PBEsol ΔSCF on r²SCAN+rVV10 geometries run on hydroxylated monoclinic ZrO2(-111) surface (4.5 bridging OH/nm²), surface Zr atom (bonded to 6 O, and to O of the adsorbate; 1.6 Å below the adsorbate-free surface's top heavy atom; one of 2 alike) beside intact adsorbed Si(OEt)4, coverage 0.75 × 10¹⁴ cm⁻² (remark: its lab check passed, but had no case like this; a bond of the surface opens; less sure for a transition metal in a compound) finished: Zr 3d5/2 binding energy shift relative to the substrate peak = 0.10 eV